DFT results

hexagonal AlMoNSi in P6<sub>3</sub>mc
functional: MACE-MPA-0 (machine-learned potential)
remark: without LO-TO splitting
highest phonon wavenumber at q = 0 (without LO–TO splitting): 524 cm-1

cubic argon in Pm-3n
functional: vdW-DF2
remark: doubtful: the pseudopotential, basis or grid may have caused an error; without LO-TO splitting
highest phonon wavenumber at q = 0 (without LO–TO splitting): 117 cm-1